| Compound | Symmetry | Case | Method | Remark | B_0 [GPa] | experiment |
|---|---|---|---|---|---|---|
| W2MoReSe8 | Pmm2 | - | GFN1-xTB (tight binding) | doubtful: it relaxed to a cell whose proportions differ from the given one's by over 8% | 46 | - |
| ordered Cd0.5Hg0.5S0.5Te0.5 | R3m | - | PET-OMAD-S (machine-learned potential) | - | 46 | - |
| PtCoSi4 | P4/mmm | - | SevenNet-l3i5 (machine-learned potential) | - | 164 | - |
| Fe2PtPd9 | P4/mmm | - | PET-OMat-S (machine-learned potential) | - | 150 | - |
| cubic perovskite lead metastannate | - | at 5 GPa | PBE | - | 156 | - |
| GaAl2P2Sb | Imm2 | - | PBEsol | - | 73 | - |
| Sn2CdSeTe2 | P3m1 | on the lattice of Sn2GeSeTe2 | PBEsol | - | 54 | - |
| indium(II) selenide | Pnnm | on the lattice of InS | PBEsol | - | 60 | unstrained InSe (phase not stated): bulk modulus 24 GPa |
| Na2AgInP2 | P-4m2 | - | PET-OMAD-S (machine-learned potential) | - | 43 | - |
| Pd2NiSi6 | Immm | - | MACE-MPA-0 (machine-learned potential) | - | 142 | - |
| NaHgP | P63mc | - | PBEsol | - | 33 | - |
| cubic perovskite lead hafnium oxide | - | at 5 GPa | rVV10 | - | 190 | PbHfO3 (orthorhombic perovskite, Pbam) at ambient pressure: bulk modulus 142 GPa |
| ordered Cd0.2Mg0.8S | R3m | - | PET-OMAD-S (machine-learned potential) | - | 57 | - |
| HfTaTi2Si4 | Pm | - | PET-OMAD-S (machine-learned potential) | - | 158 | - |
| Sc5InN6 | P2/m | - | r2SCAN | - | 208 | - |
| hcp cobalt metal | - | - | CHGNet 0.3.0 (machine-learned potential) | - | 101 | bulk modulus 185 GPa (compressibility) |